Y3Ni6Sn5 (Immm)
functional: r2SCAN
unscreened Drude ħω_p: 3.36 eV
minimum Drude plasma frequency over polarization directions: 2.97 eV
lowest plasmon energy: 14.46 eV
plasmonic figure of merit −ε′/ε″ at 633 nm: 0.04
solar-weighted absorptance of an optically thick sample: 45 %
visible light transmittance of a 10 nm film: 33 %